According to r2SCAN meta-GGA, Co3Ge (Fm-3m) has an enthalpy of formation of -0.02 eV/atom.

According to r2SCAN meta-GGA, U₂Fe₂C₃ (C2/m) has a magnetic moment per atom of 0.00 μB/atom.

According to r2SCAN+rVV10, TiSeS (R3m) (no spin) has a theoretical density of 4.25 g/cm^3 and a cohesive energy per atom of 4.96 eV/atom.

According to r2SCAN meta-GGA, Ba₃Ti₂O₇ (Fmm2) has a d_h of 26.0 pC/N, a minimum principal strain per unit electric field along the polar axis of -12.6 pC/N, a maximum shear-mode piezoelectric charge coefficient of 139.9 pC/N and a highest piezoelectric coupling k² for thickness-shear vibration of 54.6 %.